Computed values

PBEsol ΔSCF on r2SCAN+rVV10 geometries gives a Cl atom (bonded to B; one of 3 alike) of intact adsorbed BCl3 on Si(100)-(2×1) with every dimer capped by one OH and one H, the OH groups aligned on one side of the row (coverage = 0.85/nm2) (remark: its lab check passed, but had no case like this; at best metastable, as a reacted form is lower) a core-level Cl 2p3/2 binding energy (from the vacuum level of the adsorbate-free surface, calibrated to one measured line) of 203.52 eV. r2SCAN ΔSCF on r2SCAN+rVV10 geometries predicts that a Cl atom (bonded to Si, and to Ru of the surface; one of 3 alike) of intact adsorbed SiHCl3 on clean (0001) surface of ruthenium (coverage = 0.99/nm2) (remark: its lab check passed, but had no case like this; at best metastable, as a reacted form is lower) has a core-level Cl 2p3/2 binding energy (from the Fermi level, calibrated to one measured line) of 200.78 eV. r2SCAN ΔSCF on r2SCAN+rVV10 geometries gives a Cl atom (bonded to 3 Ir of the surface) of reacted GaCl3 (split into Cl2Ga (on Ir) and Cl (on Ir)) on bare Ir(111) (coverage 0.98 per nm²) (remark: its lab check passed, but had no case like this; other products may be lower) a core-level Cl 2p3/2 binding energy (from the Fermi level, calibrated to one measured line) of 198.74 eV. r2SCAN ΔSCF on r2SCAN+rVV10 geometries predicts that a Cl atom (bonded to Mo; one of 2 alike) of intact adsorbed MoOCl4 on TiN(111), with a full layer of O in the places of the next N, and H on one O in three (coverage 1.08 per nm²) (remark: its lab check passed, but had no case like this; an idealized termination; a bond of the surface opens; a charge-transfer final state, so the main line may lie higher) has a core-level Cl 2p3/2 binding energy (from the Fermi level, calibrated to one measured line) of 198.09 eV. r2SCAN ΔSCF on r2SCAN+rVV10 geometries gives a Cl atom (bonded to Ta, and to Ti of the surface; one of 4 alike) of intact adsorbed TaCl5 on TiSi₂(001) (Strukturbericht C54, clean surface) (coverage = 0.64/nm2) (remark: its lab check passed, but had no case like this; the thin slab distorts; the surface is metastable, as it has a lower form; at best metastable, as a reacted form is lower) a core-level Cl 2p3/2 binding energy (from the Fermi level, calibrated to one measured line) of 198.62 eV. HSE06 ΔSCF on r2SCAN+rVV10 geometries gives a Cl atom (bonded to In; one of 2 alike) of intact adsorbed InCl3 on amorphous SiO2 with 4.1 OH per nm² (coverage 0.69 per nm²) (remark: its lab check passed, but had no case like this; one small patch, and a learned potential made the glass; the surface is metastable, as it has a lower form) a core-level Cl 2p3/2 binding energy (from the vacuum level of the adsorbate-free surface, calibrated to one measured line) of 204.67 eV. HSE06 ΔSCF on r2SCAN+rVV10 geometries gives a Cl atom (in Cl4Si2; bonded to Si; one of 2 alike) of reacted Si2Cl6 (split into Cl4Si2 (on Hf and O) and 2 × Cl (on Hf)) on HfO₂(1̄11) (monoclinic, clean surface) (coverage = 0.76/nm2) (remark: its lab check passed, but had no case like this; other products may be lower) a core-level Cl 2p3/2 binding energy (from the vacuum level of the adsorbate-free surface, calibrated to one measured line) of 205.59 eV. r2SCAN ΔSCF on r2SCAN+rVV10 geometries gives a Cl atom (in Cl3MoO; bonded to Mo) of reacted MoOCl4 (split into Cl3MoO (on Mo and O) and Cl (on Mo)) on Mo(110), with half a layer of O in threefold hollows (2×1) (coverage 0.89 per nm²) (remark: its lab check passed, but had no case like this; other products may be lower) a core-level Cl 2p3/2 binding energy (from the Fermi level, calibrated to one measured line) of 197.24 eV.